According to r²SCAN, RbCu2VO5 in P4mm has a maximum altermagnetic spin splitting of 0.41 eV, an average altermagnetic spin splitting of 0.113 eV and an altermagnetic (AM) stabilisation energy ΔE = min(E_non-AM) − min(EAM) of -0.1 meV per magnetic atom. At the r²SCAN level, CrOsO4 (chromium osmium oxide) in P2/c, monoclinic shows a largest atom-resolved magnetic moment of 2.23 Bohr magnetons and a net magnetization of 0.00 T. According to r2SCAN+rVV10, thallium lead trichloride (TlPbCl3) in Cmcm, orthorhombic has a ΔEf of -1.34 eV atom⁻¹. According to r2SCAN+U, HfVF6 (hafnium vanadium fluoride) in Fm-3m, cubic has a ΔEf of -3.68 eV atom⁻¹. According to r2SCAN+rVV10, Rb2KMnCl5 in P4/mmm has a computed band-gap energy of 3.65 eV. At the DD-r2SCANH with spin-orbit coupling level, ZnZrTa2O8 (zinc zirconium tantalum oxide) in P2, monoclinic shows a computed band-gap energy of 6.02 eV. According to PBE, the Ta-Pt compound TaPt3 in Pm-3m, cubic has a ΔEf of -0.54 eV atom⁻¹. According to r²SCAN, LiVO2F2 in P21/m has a magnetic moment per atom of 0.00 μB/atom. According to r2SCAN+U, Fe3VO6 in Pna21 has an E(lowest non-FM order) − E(FM) of -192 meV per magnetic atom. According to HSE06, Sr2SbAs in P31m has a computed band-gap energy of 0.36 eV. At the r²SCAN level, TiGaGe (titanium gallium germanide) in I41/amd, tetragonal (NSP calculation) shows a ρ of 6.68 g/cm³, a crystal binding energy relative to isolated atoms of 4.25 eV atom⁻¹ and a DOS at EF of 0.54 per eV per atom. At the r²SCAN level, zinc manganite (ZnMn2O4) in I41/a, tetragonal shows a ρ of 5.34 g/cm³ and a crystal binding energy relative to isolated atoms of 4.73 eV atom⁻¹. As measured, ZnMn2O4 (hetaerolite, tetragonal, I41/amd) has a density of 5.18 g/cm³ (specific gravity of mineral). At the r²SCAN level, the (331) surface of ScTiRh2 in Fm-3m shows a surface energy per unit area of 1.76 J m-2. At the r²SCAN level, Cs2FeCrS4 in Imm2 shows a computed direct band gap of 0.88 eV. According to r2SCAN+U, MgFeMo2O8 (magnesium iron molybdenum oxide) in P2, monoclinic has a computed direct band gap of 1.22 eV. According to r²SCAN, Li2TmScO4 (lithium thulium scandium oxide) in R-3m, rhombohedral (remark: 4f levels left out) has a computed direct band gap of 5.15 eV. At the PBEsol level, TmOF in R-3m, rhombohedral shows a ρ of 9.25 g/cm³. In experiments on TmOF (phase not stated), the density is 8.93 g/cm³. At the PBE level, RbGd2F7 (rubidium gadolinium fluoride) in C2/c, monoclinic shows a ρ of 5.24 g/cm³, a signed distance to the hull of all other phases (positive above) of 26 meV/atom and a crystal binding energy relative to isolated atoms of 5.42 eV atom⁻¹. According to r2SCAN+rVV10, AgTaCl8 (silver tantalum chloride) in P2/c, monoclinic has a magnetic moment per atom of 0.00 μB/atom. At the r2SCAN+U level, Mn9O8Cl2 in C2/m, monoclinic shows a volume per atom of 12.7 Å³ per atom. At the r2SCAN+rVV10 level, Cs2NaBiCl6 in P-3m1 shows a ΔEf of -1.91 eV atom⁻¹. At the HSE06 level, Ba5MgBi2Sb2 in Cm shows a computed band-gap energy of 1.17 eV. At the r2SCAN+U+rVV10 level, 6H-rubidium manganese trichloride shows a volume per atom of 25.9 Å³ per atom. According to PBE, LaPtSb (lanthanum platinum antimonide) in P63mc, hexagonal has a ρ of 9.85 g/cm³, a signed distance to the hull of all other phases (positive above) of -78 meV/atom, a crystal binding energy relative to isolated atoms of 5.33 eV atom⁻¹ and a DOS at EF of 0.20 per eV per atom.